Calculated properties

1. intermetallic Mg₃AuZn (Imma, #74): r²SCAN ρλ along the worst axis 21.6 ×10⁻¹⁶ Ω m²
2. intermetallic LaMg₄Ga₂ (Cmmm, #65): r²SCAN (remark: metallic, and in good metals electrons carry most of the heat) B/G ratio 1.48, longitudinal sound velocity 5.03 km/s, transverse acoustic velocity 2.99 km/s, mean sound speed 3.32 km/s, Debye temperature θD 348 K, minimum phonon thermal conductivity 0.76 W m-1 K-1